Simulation summary

cubic double perovskite Ba2MgWO6, electron carriers / HSE06+SOC / Seebeck coefficient at 600 K (doping 1e+18 per cm³): -728 μV/K / Seebeck coefficient at 600 K (doping 1e+19 per cm³): -530 μV/K / Seebeck coefficient at 600 K (doping 1e+20 per cm³): -333 μV/K / Seebeck coefficient at 600 K (doping 1e+21 per cm³): -152 μV/K
monoclinic YAgW2O8 (C2/m), electron carriers / HSE06+SOC / highest power factor over relaxation time (300 K): 12 ×10¹⁰ W/(m K² s) / highest power factor over relaxation time (600 K): 12 ×10¹⁰ W/(m K² s) / highest power factor over relaxation time (900 K): 12 ×10¹⁰ W/(m K² s)